DFT results

formula	case	theory	remark	activation energy of the reaction from the adsorbed state, from the local Arrhenius slope at 250 °C [eV]	log10 k_fwd (k_fwd in s⁻¹, adsorbed reactant) at 250 °C	log10 of the reverse rate constant in s⁻¹ at 250 °C	lg of the reactive collision probability at the surface at 250 °C
amorphous SiO2 with 4.1 OH per nm²	reaction O-H* + Ru(EtCp)2 → O-Ru(EtCp)* + EtCpH (Ru(EtCp)2 = bis(ethylcyclopentadienyl)ruthenium) at a full inhibitor layer of pivalic acid (bound by tBuCOOH + OH* → C5H9O2* + H2O; 2.8 per nm²), 1.45 nm² cell, gas at 10 Pa	transition-state theory on rev-vdW-DF2//r2SCAN+rVV10	not checked against measurements; one patch of a glass that a learned potential made; the slab has a lower form; with estimated vibrations	3.34	-21.1	6.3	-34.9